DFT results

formula, symmetry, system, method, remark, result
MgGeO2, P4mm, -, rev-vdW-DF2, -, mean electron effective mass 0.73 electron masses
Pt2GeSi, P4/mmm, -, DFT-PBE, doubtful, lattice constant a 3.016 Å; lattice constant c 6.966 Å
potassium tantalate (KTaO3), #221, "(001) biaxial strain, ε = -1.2%", PET-OMat-S (machine-learned potential), -, "energy relative to the unstrained cell 5.532 meV/atom; mean in-plane stress, positive in tension -5.848 GPa"
GeSiO4, #82, using the SnSiO4 cell parameters, DFT-PBE, without LO-TO splitting, highest zone-center phonon frequency 973 cm⁻¹